{"compound": "monoclinic MgCd2HgTe4", "space_group": "Cm", "method": "MACE-MPA-0+D3(BJ) (machine-learned potential)", "remark": "without LO-TO splitting", "ω_max(Γ) [cm⁻¹]": 238}
{"compound": "trigonal Ga2AlSb3", "space_group": "P3m1", "system": "-1% biaxial strain in the (10-10) plane", "method": "DFT (PBEsol)", "remark": "without LO-TO splitting", "ω_max(Γ) [cm⁻¹]": 330}
{"compound": "trigonal Pb3HfZr2O9", "space_group": "P3m1", "system": "+3% biaxial strain in the (0001) plane", "method": "DFT (PBEsol)", "remark": "without LO-TO splitting", "ω_max(Γ) [cm⁻¹]": 734}
{"compound": "hexagonal ZrSiC2", "space_group": "P6_3mc", "method": "r2SCAN meta-GGA", "remark": "without LO-TO splitting", "ω_max(Γ) [cm⁻¹]": 819}
{"compound": "WSiC2", "space_group": "P3m1", "method": "PET-MAD-S 1.6 (machine-learned potential)", "remark": "without LO-TO splitting", "ω_max(Γ) [cm⁻¹]": 794}
{"compound": "FePI", "space_group": "Pmn21", "system": "on the lattice of FeAsI", "method": "SevenNet-0 (machine-learned potential)", "remark": "without LO-TO splitting", "ω_max(Γ) [cm⁻¹]": 337}
{"compound": "cubic LaAlO3", "system": "+2% biaxial strain in the (111) plane", "method": "PET-OMat-S (machine-learned potential)", "remark": "without LO-TO splitting", "ω_max(Γ) [cm⁻¹]": 615}
{"compound": "rhombohedral ScAlN2", "space_group": "R-3m", "method": "DFT (PBE)", "remark": "without LO-TO splitting", "ω_max(Γ) [cm⁻¹]": 669}
{"compound": "monoclinic GeSi2O6", "space_group": "C2", "method": "PET-OMat-S (machine-learned potential)", "remark": "without LO-TO splitting", "ω_max(Γ) [cm⁻¹]": 1093}
{"compound": "tetragonal Li2SrGa2", "space_group": "I4/mmm", "system": "+1% biaxial strain in the (001) plane", "method": "DFT (PBEsol)", "remark": "without LO-TO splitting", "ω_max(Γ) [cm⁻¹]": 346}
{"compound": "HgBe2SeTe2", "space_group": "Imm2", "method": "PET-MAD-S 1.6+D3(BJ) (machine-learned potential)", "remark": "without LO-TO splitting", "ω_max(Γ) [cm⁻¹]": 495}
{"compound": "orthorhombic PdPt2Ni", "space_group": "Pmmm", "method": "SevenNet-l3i5 (machine-learned potential)", "remark": "without LO-TO splitting", "ω_max(Γ) [cm⁻¹]": 215}